Computed values

| crystal | symmetry | case | functional | remark | formation energy per atom [eV/atom] | experiment |
|---|---|---|---|---|---|---|
| potassium rubidium tin oxide KRbSn₂O₃ | R3̄m | - | r2SCAN | - | -1.58 | - |
| VMo3SeTe7 | - | sheet | PBEsol | doubtful: it includes the strain energy of another functional's geometry | -0.27 | - |
| Sr2Ti2Sb2OF2 | I4/mmm | - | r2SCAN | - | -2.48 | - |
| Sb₄OSe₄Te | Cm | - | MACE-MPA-0+D3(BJ) (machine-learned potential) | - | -0.39 | - |
| Pb2SnNbO6 | P4/mmm | - | LDA | - | -1.99 | - |
| AgGaSeS | I2₁2₁2₁ | - | r2SCAN | - | -0.59 | - |
| lithium niobium bismuth oxide Li₂NbBiO₆ | R3̄ | - | PBEsol | doubtful: it includes the strain energy of another functional's geometry | -1.96 | - |
| wurtzite ZnTe | P63mc | - | LDA | - | -0.40 | ZnTe (F-43m): formation enthalpy = -117.57 kJ/mol |